Crystal	Symmetry	Case	observed	Theory	Calculated min. direct gap [eV]
HfS2	P-3m1, No. 164	at the lattice parameters of HfSe2	-	DFT (LDA)	1.759
cubic HfO7V2	Pa-3, No. 205	biaxially strained by +1.6% in the (111) plane	-	DFT-HSE06	4.022
HfSe2	-	2D slab, uniaxial strain of +1.6% in the sheet plane, transverse to the shortest primitive vector	-	DFT-PBEsol	1.272
Al8As7Sb	Pm	+2.4% uniaxial strain along [010], other dimensions held	-	HSEsol	1.868
Ge3SSe3Sn	Pm, No. 6	+3% axial strain in the [001] direction	-	rev-vdW-DF2	0.801
C3Si	P3m1, No. 156	shear strain of +2.4% between the [0001] and [1-100] directions	-	DFT (LDA)	3.503
cubic AlLaO3	Pm-3m, No. 221	+2.4% biaxial strain in (001), no Poisson relaxation	unstrained AlLaO3 (perovskite, R-3c): band gap = 5.6 eV	DFT-PBE	3.451
AlSc3O6	R3	-	-	DFT-HSE06	6.360
AsBaLi	P-6m2, No. 187	+2.4% biaxial strain in (0001), no Poisson relaxation	-	DFT-PBE	0.552
Au2O3	Fdd2, No. 43	-	-	HSE03	2.421
HgMgS2Se2Sn	C2, No. 5	-	-	HSE06@PBE	2.137
MoSSe3W	P3m1, No. 156	-	-	HSE06@PBE	2.050